Calculated properties

Compound, System, Functional, Remark, Reaction energy of the ligand's uptake [eV]
"fluorinated monoclinic ZrO2(-111), with 18.0 F per nm²", "reaction Zr* + F* + Sn(acac)2(g) → Zr(acac)* + SnF(acac)(g) at a top Zr atom (originally bonded to 6 F; already out on the surface, 6.4 Å from its lattice site), in a rebuilt form of the surface, 1.33 nm² cell", r2SCAN+rVV10, "not checked against measurements; includes a rearrangement of the surface; the surface has many rebuilt forms, and lower ones may exist; the surface is metastable, as it has a lower form", -1.12
(100)-oriented β-ZrF4 surface, "reaction Zr(CH3COO)3* + F* + CH3COOH(g) → Zr(CH3COO)4* + HF(g) at a top Zr atom (originally bonded to 6 F), 1.54 nm² supercell", RPBE//r2SCAN+rVV10, not checked against measurements; a state may be metastable, 1.77
α-AlF3(01-12) (CN = 5 site), "reaction Al* + DME(g) → Al(DME)* (DME = 1,2-dimethoxyethane) at a top Al atom (originally bonded to 5 F), 1.92 nm² supercell", rev-vdW-DF2//r2SCAN+rVV10, not checked against measurements, -2.25
amorphous ZrF4, "reaction Zr* + F* + SiH4(g) → ZrH* + SiH3F(g) at a top Zr atom (originally bonded to 6 F), 1.39 nm² cell", ωB97M-V//r2SCAN+rVV10, not checked against measurements; one site of one small amorphous model, 0.93
ScF3 (100) facet at its site of sixfold coordination, "reaction Sc(OCH3)* + F* + Si(CH3)3(OCH3)(g) → Sc(OCH3)2* + SiF(CH3)3(g) at a top Sc atom (originally bonded to 6 F), 1.62 nm² supercell", rev-vdW-DF2//r2SCAN+rVV10, not checked against measurements, -0.03
GaF3(01-12) at its fivefold site, "reaction GaBr2* + F* + HBr(g) → GaBr3* + HF(g) at a top Ga atom (originally bonded to 5 F), 2.01 nm² cell", RPBE//r2SCAN+rVV10, not checked against measurements; a state may be metastable, -0.09
InF3(01-12), "reaction In(SCH3)2* + F* + CH3SH(g) → In(SCH3)3* + HF(g) at a top In atom (originally bonded to 6 F), 1.17 nm² cell", ωB97M-V//r2SCAN+rVV10, not checked against measurements; a state may be metastable, 0.44
rutile-structured SnO2(110) after surface fluorination to 9.3 F/nm², "reaction Sn(OCH3)2* + F* + CH3OH(g) → Sn(OCH3)3* + HF(g) at a top Sn atom (originally bonded to 5 O and 1 F), 1.29 nm² supercell", r2SCAN+rVV10, not checked against measurements; a state may be metastable; sensitive to the slab's thickness; the last uptake includes an O atom's return to its site, 1.31
(100)-oriented HfF4 surface, "reaction Hf* + N2H4(g) → Hf(N2H4)* at a top Hf atom (originally bonded to 6 F), 1.52 nm² supercell", RPBE//r2SCAN+rVV10, not checked against measurements, -0.68